First-principles data

formula  case  theory  result
intermediate of the gas-phase reaction RuCp2 + Si(OH)3(Si(OH)3) → Ru(Si(OH)3)Cp + Si(OH)3(cyclo[CHCHCHCHCH])  singlet, whose only reacting bonds are the old Ru-C and the new Ru-Si; second reactant: a molecular model of an oxygen vacancy, which is an Si-Si bond; surface modeled: silica  ωB97X-D3(BJ)  Si-C distance (bond that the reaction forms) 3.02 Å; Si-C Mayer bond order (bond that the reaction forms) 0.06
the first transition state in the aqueous cleavage of the Si-C bond of Si(OSiH3)2(OH)-CH3 (a cluster model of a low-k organosilicate) by HF  3 further explicit waters, etchant at 1 mol/L, associative path; at this point: Si-F forms and 2 H transfers  B3LYP-D4/C-PCM  Si-C distance (bond to the leaving group) 1.864 Å; magnitude of the imaginary frequency 503 cm-1; Si-F distance (forming bond) 1.983 Å; angle between the forming bond and the bond to the leaving group 86 degrees
intermediate in the aqueous cleavage of the Si-C bond of SiF3-CH3 (a cluster model of a low-k organosilicate) by water  1 further explicit water, in pure water, associative path; at this point: adduct  B3LYP-D4/C-PCM  Si-C distance (bond to the leaving group) 1.878 Å
gas-phase protolysis Si(CH3)3(N(CH3)2) + N2H4 → Si(CH3)2(N(CH3)2)(NHNH2) + CH4  -  ωB97X-D3(BJ)  Si-C distance (reacting bond in the first reactant) 1.87 Å; Si-C Mayer bond order (reacting bond in the first reactant) 1.13; Hirshfeld charge on the Si in the first reactant 0.41 e; H-N distance (reacting bond in the second reactant) 1.02 Å; H-N Mayer bond order (reacting bond in the second reactant) 0.99